When C<sub>2</sub>H<sub>5</sub> on the cymene-covered Ru(0001) surface (0.6 cymene nm⁻²) (1.59 nm² cell, cymene: p-cymene) is calculated with RPBE//rev-vdW-DF2 (remark: the same calculation in rev-vdW-DF2 missed its lab check on clean surfaces), the formation energy (reference species: CH<sub>4</sub>(g), H<sub>2</sub>(g)) is 1.75 eV. When Li on Al's site in Mo3Al (Pm-3n) (rich limits set by the pure elements or spontaneous vacancies, ignoring other compounds) is calculated with PBEsol on r2SCAN geometries (remark: not checked against measurements), the solution energy of Li under Mo-rich conditions, relative to bulk Li is 1.08 eV and the solution energy of Li under Al-rich conditions, relative to bulk Li is 2.03 eV. When Ge-Si bond breaking by OH⁻(aq) in SiGe modeled as a Ge(SiH<sub>3</sub>)(OH)<sub>2</sub>-SiH<sub>3</sub> cluster (6 additional explicit water molecules, 1 M etchant, associative mechanism) is calculated with LC-ωPBE-D3(BJ)/SMD//B3LYP-D4 (remark: this method missed its lab check), the ΔG of the reactant complex vs. separated reactants (25 °C) is 3.6 kJ/mol, the ΔG<sub>TS1</sub> vs. isolated reactants (Ge–O bond making plus 2 H transfers, T = 25 °C) is 30.2 kJ/mol, the relative Gibbs energy of intermediate 1 (adduct, 25 °C, separated reactants = 0) is 23.2 kJ/mol, the Gibbs energy at 25 °C of the second transition state, where the germanium–silicon bond breaks, referenced to infinitely separated reactants is 85.4 kJ/mol, the ΔG(separated reactants → Int2) at 25 °C, with the bond cleaved and a new substituent on the central atom is 75.5 kJ/mol and the relative Gibbs energy of the third transition state (hydrogen transfer, 25 °C, separated reactants = 0) is 80.2 kJ/mol. We ran r2SCAN on an In atom (bonded to 5 O; 3.69 Å from the defect) at interstitial H (charge -1; as H on metal; nearest metals Ga at 1.8 Å, In at 1.9 Å, In at 3.0 Å, In at 3.6 Å and In at 3.7 Å) in amorphous oxide of In and Ga in the atomic ratio 1:1 (remark: such values missed their lab check, which had only other elements; a learned potential made the glass; usually not the lowest form at this charge; includes a lasting rearrangement of the glass) and found that its ¹¹⁵In NQCC (C_Q) is 244 MHz and its EFG tensor asymmetry is 0.73.